Calculated properties

Pt5LaP [P4/mmm]
functional: HISS+SOC
density of states within about 0.2 eV of the Fermi level: 0.302 states/eV per atom

MnNb3 [Cmmm]
functional: r²SCAN
density: 8.551 g/cm³
mean distance to the nearest neighbour: 2.597 Å
lattice constant a: 3.229 Å
lattice constant b: 4.600 Å
lattice constant c: 8.725 Å
mean distance from the Nb site to its first shell of neighbours: 2.928 Å

magnetite (ferroferric oxide), at 20 GPa
functional: HSE
calculated band gap: 0.00 eV

Sn4AgAu [P2/m]
functional: PET-OMAD-S (machine-learned potential)
lowest optical phonon at the zone centre (negative if imaginary): 32.40 cm⁻¹

InHf3N [Pm-3m]
functional: vdW-DF-cx
elastic constant C11: 143.8 GPa
elastic constant C12: 161.1 GPa
elastic constant C44: 13.06 GPa

HfSnGe2O8 [Cmm2]
functional: r²SCAN
volume: 10.8 Å³/atom

CuHg2GaTe4 [I-42m]
functional: optPBE-vdW
energy of formation: -0.16 eV/atom

PbSe2O6 [P21/c]
functional: GGA-PBEsol
volume: 16.2 Å³/atom

Ca4GeTe5 [I4]
functional: GGA-PBEsol
remark: without LO-TO splitting
top optical phonon: 186 cm-1

Sc2Y2Si2N [I4/mmm]
functional: DFT-LDA
energy of formation: -1.30 eV/atom

Zn2TaSb [I-4m2]
functional: rSCAN
density of states within about 0.2 eV of the Fermi level: 0.161 states/eV per atom
mean Fermi velocity: 3.801 10⁵ m/s

tin(IV) chloride (SnCl4) [I-42m]
functional: HSE06+BSE
binding energy of the lowest direct exciton: 2.226 eV
energy of the lowest bright exciton: 3.327 eV
refractive index at 589 nm with excitons: 1.778

Y2HfN [Immm], on the lattice of Sc2HfN
functional: PET-OMat-S (machine-learned potential)
lowest optical phonon at the zone centre (negative if imaginary): 126.9 cm⁻¹

PbRaSe2 [R-3m]
functional: SOGGA
elastic constant C13: 38.42 GPa
elastic constant C33: 64.82 GPa
elastic constant C44: 37.53 GPa
Poisson's ratio (Hill average): 0.291
longitudinal speed of sound in a polycrystal: 3.169 km/s
transverse speed of sound in a polycrystal: 1.720 km/s

Li2CaOS [P4/mmm]
functional: MS-PBEl
energy of formation: -1.92 eV/atom

GaIrRuV [F-43m], at 4.5 GPa
functional: DFT-LDA
calculated band gap: 0.00 eV

IrPbNaH6 [P3m1]
functional: DFT-LDA
remark: without LO-TO splitting
top optical phonon: 2029 cm-1

In2HgSe2Te2 [C2]
functional: r²SCAN
calculated smallest direct gap: 0.845 eV

MnAg2AuS4 [I-42m], +0.5% biaxial strain in the (001) plane
functional: r²SCAN+rVV10
volume: 21.2 Å³/atom

Bi2Sc6PS3 [C2/m]
functional: rev-vdW-DF2
remark: doubtful: it includes the strain energy of another functional's geometry
energy of formation: -1.47 eV/atom

ordered Zn0.5Cd0.25Hg0.25S0.75Se0.25 [Amm2], (100) biaxial strain, ε∥ = +2.25%, ε⊥ = 0
functional: HSE
mean distance to the nearest neighbour: 2.467 Å
shortest distance from Hg to its first shell of neighbours: 2.608 Å
longest distance from Hg to its first shell of neighbours: 2.609 Å

BiCsFr2H2F4 [I4/mmm]
functional: HSE
calculated band gap: 3.01 eV

HfZrNb2Ge2 [I4mm]
functional: GGA-PBEsol
lowest optical phonon at the zone centre (negative if imaginary): 100.8 cm⁻¹

Sr3CaPt4Ga2 [C2]
functional: MACE-MPA-0 (machine-learned potential)
volume: 23.5 Å³/atom